Within GGA-PBE, Sr2RuZrO6 in P4/mmm is found to have a formation energy from the elements of -2.52 eV/atom. Within r²SCAN, NaTi2V6O13 in P1 is found to have a net magnetic moment μ of 0.41 μB/atom.